Simulation summary

At the r2SCAN meta-GGA level, an O atom (bonded to 1 In, 1 Ga and 2 Zn; 3.57 Å from the defect) at an O vacancy holding one H (charge -1; as H on metal; the missing O was bonded to 2 Ga and 1 Zn; nearest metals Ga at 1.6 Å, Zn at 1.7 Å, Ga at 1.9 Å, Ga at 2.9 Å and Zn at 3.4 Å) in In-Ga-Zn oxide (amorphous, 1:3:2 metal atomic ratio) (remark: not checked against measurements; a learned potential made the glass; it may ionize in a larger cell; metals trap two of the electrons, and in HSE06 such forms are almost never as stable as charge +1; without the cell's charged background, about 0.2 eV higher per unit of positive charge; with the core hole its sign may differ) shows an O 1s BE shift (initial state only) vs. mean O BE of the defect-free film of 0.16 eV and an initial-state O 1s core-level binding energy shift relative to the same atom in the defect-free structure of -0.04 eV.
At the r2SCAN meta-GGA level, an O atom (bonded to 3 In and 1 Zn; 3.82 Å from the defect) at an O vacancy (charge +2; the missing O was bonded to 3 In and 1 Zn; nearest metals In at 2.3 Å, In at 2.5 Å, In at 2.6 Å, In at 2.8 Å and Zn at 2.9 Å) in amorphous oxide of In and Zn in the atomic ratio 2:1 (remark: not checked against measurements; a learned potential made the glass; includes a lasting rearrangement of the glass; without the cell's charged background, about 0.2 eV higher per unit of positive charge; with the core hole its sign may differ) shows an O 1s BE shift (initial state only) vs. mean O BE of the defect-free film of -0.25 eV and an initial-state O 1s core-level binding energy shift relative to the same atom in the defect-free structure of 0.01 eV.